Zr5TiSn2 (I4/mmm), +3% shear strain between [001] and [110] by PBEsol -> lowest ω_opt(Γ) (< 0 if imaginary) 21.35 cm-1
orthorhombic Cu2HgSiSe2Te2 (Fmm2) by r2SCAN -> lowest ω_opt(Γ) (< 0 if imaginary) 23.16 cm-1
YNiAuZn (R3m), +2.25% biaxial strain in the (0001) plane, other dimensions held by HSE06 -> lowest ω_opt(Γ) (< 0 if imaginary) 82.19 cm-1
monoclinic YPb2SbO6 (C2/m) by HSE06 -> lowest ω_opt(Γ) (< 0 if imaginary) -50.98 cm-1
rhombohedral CdZn6Se7 (R3m) by MACE-MPA-0 (machine-learned potential) -> lowest ω_opt(Γ) (< 0 if imaginary) 24.33 cm-1
HfZr3W4N4 (I4mm) by MACE-MPA-0 (machine-learned potential) -> lowest ω_opt(Γ) (< 0 if imaginary) 97.49 cm-1
cuprite Cu2O, under +1.5% shear between [110] and [001] by PBEsol -> lowest ω_opt(Γ) (< 0 if imaginary) 67.13 cm-1
tetragonal ScPtAu (I4mm) by PET-OMat-S (machine-learned potential) -> lowest ω_opt(Γ) (< 0 if imaginary) 79.37 cm-1
K2ZrBr5I (I4mm) by PET-MAD-S 1.6 (machine-learned potential) -> lowest ω_opt(Γ) (< 0 if imaginary) -32.93 cm-1
rhombohedral MnAlO3 (R-3) by r2SCAN (remark: not the ground state) -> lowest ω_opt(Γ) (< 0 if imaginary) -564.7 cm-1
rhombohedral H6O2ICl (R3m) by rVV10 -> lowest ω_opt(Γ) (< 0 if imaginary) 70.16 cm-1
orthorhombic Fe2Pd (Cmmm) by EAM (force field) -> lowest ω_opt(Γ) (< 0 if imaginary) 127.8 cm-1
A-type Y2O3 by HSE06 -> lowest ω_opt(Γ) (< 0 if imaginary) 140.8 cm-1
tetragonal Cs2YbCl4 (I4/mmm), at 4.5 gigapascals by PBEsol -> lowest ω_opt(Γ) (< 0 if imaginary) 47.34 cm-1
V4GaSiC2 (P-6m2) by HSE06 -> lowest ω_opt(Γ) (< 0 if imaginary) 118.3 cm-1
tetragonal Ag2MnSnSe4 (I-42m), in the Ag2CdSnSe4 lattice by r2SCAN -> lowest ω_opt(Γ) (< 0 if imaginary) 37.28 cm-1
hexagonal ScAlCO (P63mc), -0.8% uniaxial deformation along [1-100] by PBEsol -> lowest ω_opt(Γ) (< 0 if imaginary) 121.1 cm-1, mean κ_lat (T = 300 K) 26.35 W/(m K), basal-plane (⊥ c) lattice thermal conductivity at room temperature 28.32 W/(m K), κph ∥ c at room temperature 22.41 W/(m K), Tr(κL)/3 at room temperature with zero isotopic mass variance 26.36 W/(m K)
monoclinic SrO2 (C2/c), biaxially strained by -1.5% in the (001) plane by r2SCAN -> lowest ω_opt(Γ) (< 0 if imaginary) 107.4 cm-1, mean κ_lat (T = 300 K) 3.721 W/(m K), Tr(κL)/3 at room temperature with zero isotopic mass variance 3.726 W/(m K)
rhombohedral La2Ir3Ge (R-3m) by PET-OMat-S (machine-learned potential) -> lowest ω_opt(Γ) (< 0 if imaginary) 55.96 cm-1
orthorhombic CsCN (Pmmn) by r²SCAN+D3(BJ)-ATM -> lowest ω_opt(Γ) (< 0 if imaginary) 24.24 cm-1, mean electronic dielectric constant ε∞ 2.091, mean long-wavelength refractive index 1.446
cubic Sr8RuPt3 (Pm-3m) by PBEsol -> lowest ω_opt(Γ) (< 0 if imaginary) -28.25 cm-1
Sr2CuPbTe4 (P2/m) by PBEsol -> lowest ω_opt(Γ) (< 0 if imaginary) -34.89 cm-1
orthorhombic Sc2S2Te (Immm) by PBEsol -> lowest ω_opt(Γ) (< 0 if imaginary) 48.92 cm-1
orthorhombic TiMoGe2Si2 (Amm2), -1% uniaxial deformation along [001] by CHGNet 0.3.0 (machine-learned potential) -> lowest ω_opt(Γ) (< 0 if imaginary) -55.63 cm-1
monoclinic Sb2O3 (P21/c), biaxially strained by -3.6% in the (010) plane by rVV10 -> lowest ω_opt(Γ) (< 0 if imaginary) 26.37 cm-1
AuInSn2 (P4mm) by PET-OMAD-S (machine-learned potential) -> lowest ω_opt(Γ) (< 0 if imaginary) 29.68 cm-1
orthorhombic Hf3ZrCN3 (Pmmm) by PBEsol -> lowest ω_opt(Γ) (< 0 if imaginary) 121.2 cm-1, total EPC strength λ 0.562, electron mean free path at room temperature 7.343 nm
tetragonal Mg2GeSiSb4 (I-4) by PBEsol -> lowest ω_opt(Γ) (< 0 if imaginary) 40.10 cm-1
Sr2TiGaN (P4/mmm) by PBEsol -> lowest ω_opt(Γ) (< 0 if imaginary) -62.44 cm-1
triclinic GaSeH (P1) by rVV10 -> lowest ω_opt(Γ) (< 0 if imaginary) 53.89 cm-1
orthorhombic Ba2SnF6 (Immm) by PBEsol -> lowest ω_opt(Γ) (< 0 if imaginary) -112.7 cm-1, mean electronic dielectric constant ε∞ 2.833, mean long-wavelength refractive index 1.683
orthorhombic GaAl2B2N5 (Imm2) by PBEsol -> lowest ω_opt(Γ) (< 0 if imaginary) 180.0 cm-1, mean electronic dielectric constant ε∞ 5.131, mean κ_lat (T = 300 K) 53.58 W/(m K), Tr(κL)/3 at room temperature with zero isotopic mass variance 55.79 W/(m K), mean long-wavelength refractive index 2.265